HSE06+BSE gives hexagonal Gd2O3 in P-3m1 (+1.6% biaxial strain in the (11-20) plane) (remark: doubtful: the k-points may have missed a band edge, or a crossing of bands) a lowest bright exciton energy of 5.300 eV.